{"compound": "amorphous oxide with a metal composition of In:Ga:Zn = 2:1:3", "system": "Zn atom (bonded to 4 O; 3.47 Å from the defect) at an O vacancy (charge +2; the missing O was bonded to 2 In and 2 Zn; nearest metals Zn at 2.1 Å, In at 2.3 Å, In at 2.3 Å, Zn at 2.4 Å and Zn at 3.5 Å)", "method": "r²SCAN", "remark": "such values missed their lab check; a learned potential made the glass", "⁶⁷Zn NQCC (C_Q) [MHz]": 33.7, "quadrupolar asymmetry": 0.39}
{"compound": "amorphous oxide with a metal composition of In:Ga:Zn = 2:1:2", "system": "Zn atom (bonded to 5 O; to 4 O without the defect; 2.68 Å from the defect) at interstitial H (charge -1; as a hydroxyl; nearest metals In at 2.7 Å, Zn at 2.7 Å, Zn at 2.7 Å, Ga at 2.9 Å and Zn at 3.0 Å)", "method": "r²SCAN", "remark": "such values missed their lab check; a learned potential made the glass; metals trap two of the electrons, and in HSE06 such forms are almost never as stable as charge +1; includes a lasting rearrangement of the glass", "⁶⁷Zn NQCC (C_Q) [MHz]": 27.3, "quadrupolar asymmetry": 0.12}
{"compound": "a-Ga-Zn-O (cation ratio Ga:Zn = 1:1)", "system": "Ga atom (bonded to 5 O; 3.90 Å from the defect) at interstitial H (charge +1; as a hydroxyl; nearest metals Ga at 2.3 Å, Zn at 2.4 Å, Zn at 2.5 Å, Ga at 2.7 Å and Ga at 2.8 Å)", "method": "r²SCAN", "remark": "such values missed their lab check; a learned potential made the glass", "nuclear quadrupole coupling constant C_Q of ⁷¹Ga [MHz]": -13.9, "quadrupolar asymmetry": 0.68}
{"compound": "zinc blende Al0.67Sc0.33N with C on 2.08% of the anion sites and O on 2.08% of the anion sites", "system": "cell and ions relaxed to zero stress, single Al32Sc16CN46O SQS cell", "method": "r²SCAN", "remark": "not checked against measurements", "total energy relative to the wurtzite structure [meV per formula unit]": 109.8}
{"compound": "gaseous Ga(hfac)", "system": "name: (hexafluoroacetylacetonato)gallium", "method": "binary-encounter-Bethe (BEB) theory on G0W0 levels//ωB97X-D3(BJ)", "remark": "this method missed its lab check", "peak electron-impact total ionization cross section (TICS) [Å²]": 21.0}
{"compound": "Sc at the Σ19 (116)[1-10] symmetric tilt grain boundary in bcc Mo", "system": "solute coverage of one atom per 0.61 nm²", "method": "GGA-PBEsol", "remark": "only its sign in r2SCAN was checked against measurements", "Rice-Wang embrittlement energy per solute atom, signed negative for embrittlers and positive for cohesion enhancers, solute at its lowest-energy site on either fracture surface [eV]": -0.47}
{"compound": "a-Ga-Zn-O (cation ratio Ga:Zn = 1:5)", "system": "O atom (bonded to 1 Ga and 2 Zn; 3.62 Å from the defect) at interstitial H (charge -1; as a hydroxyl; nearest metals Zn at 2.3 Å, Zn at 2.4 Å, Zn at 2.6 Å, Ga at 2.6 Å and Zn at 2.6 Å)", "method": "r²SCAN", "remark": "not checked against measurements; a learned potential made the glass; metals trap two of the electrons, and in HSE06 such forms are almost never as stable as charge +1; includes a lasting rearrangement of the glass; without the cell's charged background, about 0.2 eV higher per unit of positive charge; with the core hole its sign may differ", "initial-state contribution to the O 1s binding energy shift from the average over O atoms in the defect-free film [eV]": -0.18, "initial-state oxygen 1s core-electron binding energy minus that of the same atom without the defect [eV]": -0.11}
{"compound": "gas-phase proton-transfer reaction In(CH3O)2F + CH3OH → In(CH3O)3 + HF", "method": "ωB97X-D3(BJ)", "R_In–F (reacting bond in reactant 1) [Å]": 1.96, "In–F Mayer bond order in the first reactant (reacting bond)": 0.82, "Hirshfeld atomic charge on indium in reactant 1 [e]": 0.86, "length of the reacting H–O bond in the second reactant [Å]": 0.96, "Mayer bond order of the second reactant's reacting hydrogen–oxygen bond": 0.98}